Task: estimate the HSE06 hybrid DFT result for the (Nb_Hf + C_O) complex in baddeleyite-type HfO2 (charge 0, spin 1/2, on the O site with 4 Hf at a mean 2.20 Å, about C1 symmetry, nucleus: Hf with 6 O at 2.03 to 2.28 Å and 1 C at 2.26 Å, 2.26 Å from the atom with the most spin) (remark: this charge is never the stable one).
Answer: spin density integrated over the atom's Voronoi cell 0.022 electrons, s-orbital spin population in the atom's PAW sphere 0.001 electrons, net p-electron spin within the atom's projector augmented-wave sphere 0.002 electrons and d-projected spin magnetization within the atom's PAW sphere 0.012 electrons